DFT results

| Compound | Space group | Theory | Mean atomic volume [Å3/atom] |
|---|---|---|---|
| MgIn6Sn | P4/mmm | r²SCAN | 25 |
| tetragonal SrCu2GaSe4 | #121 | r²SCAN | 23 |
| monoclinic Sr3Cu3Ga | #12 | r²SCAN | 26 |
| orthorhombic DyPoBr | #59 | r²SCAN+rVV10 | 36 |